First-principles data

Calculations on Ca2 Pd1 Zn2 (space group Immm) with r2SCAN yield an elastic stiffness constant C44 of 17.2 GPa, an elastic stiffness constant C55 of 15.6 GPa and an elastic stiffness constant C66 of 41.0 GPa. Calculations on Ba2 O6 Rh1 Te1 (space group R-3m) with HSE06 yield a calculated smallest direct band-gap energy E_g,dir of 1.77 eV, a calculated E_g (with SOC) of 1.47 eV and a calculated lowest direct energy gap with spin–orbit effects of 1.71 eV. Calculations on Mg1 Y4 (space group I4/mmm) with r2SCAN yield a DOS at E_F of 0.86 per eV per atom. With r²SCAN+rVV10, we obtain for C20H14S2 (space group P2_1/c) a convex hull distance ΔE_hull of 134 meV/atom, an E_coh of 5.35 eV per atom and a density ρ of 1.51 g/cc. Calculations on Be1 Cl3 In1 (space group C2/m) with r²SCAN+rVV10 yield a volume of 24 Å^3/atom. Calculations on Al1 O5 Ti2 (space group Cmcm) with HSE06 yield a calculated smallest direct band-gap energy E_g,dir of 0.67 eV. Calculations on Zr2Cu2Ga3 (space group Cmcm) with r2SCAN yield a real dielectric function ε_1(633 nm) of 0.17 and an ε″(633 nm) of 22. Calculations on Mg8AgZn2 (space group C2/m) with r2SCAN yield a volume of 20 Å^3/atom.